- shorted MIM capacitor with a wurtzite Al₀.₆₇Sc₀.₃₃N(0001) dielectric and Cu(111) electrodes, 8 cation planes thick, ordered alloy with zigzag chains of the rarer cation, fcc Cu strained to fit the film, abrupt single-domain model, at the interface that the polarization points away from: r²SCAN+rVV10 (remark: not checked against measurements) areal density of contacts from the film's Sc to the electrode's Cu 16.9 per nm², shortest length of contacts from the film's Sc to the electrode's Cu 2.73 Å, mean length of contacts from the film's Sc to the electrode's Cu 3.12 Å